Computed values

monoclinic Pb2Sn3HgSe6 (Cm), cell parameters taken from Pb2Sn3HgS6 / SevenNet-l3i5 (machine-learned potential) (remark: without LO-TO splitting) / top optical phonon 165 cm⁻¹
SnPt2Se6 (P-3m1), at 8 GPa / r2SCAN+D3(BJ) (remark: without LO-TO splitting) / top optical phonon 262 cm⁻¹
tetragonal CaAl2S4 (I422) / WC / volume 21 Å³ per atom
Ni4CuAl3 (P4/mmm) / DFT-r2SCAN / energy of formation -0.5 eV per atom
MgGa2HfO6 (R3), -1.2% uniaxial strain along [11-20] / MACE-MPA-0 (machine-learned potential) / energy relative to the unstrained cell 0.980 meV/atom / uniaxial stress, positive in tension -2.391 GPa
cubic ordered Na0.5Li1.5O (Pn-3m) / DFT-PBEsol (remark: doubtful) / hole mass (harmonic mean over directions) 1.506 m_e
Y2Sc2Ge2N (I4/mmm) / DFT-PBEsol / density of states within about 0.2 eV of the Fermi level 0.798 states/eV per atom / shear modulus (Hill average) 66.67 GPa / Young's modulus (Hill average) 163.9 GPa / elastic constant C11 216.4 GPa / elastic constant C12 53.29 GPa / elastic constant C13 44.25 GPa
hexagonal CoGe2Al6 (P-62m) / HISS / density of states within about 0.2 eV of the Fermi level 0.146 states/eV per atom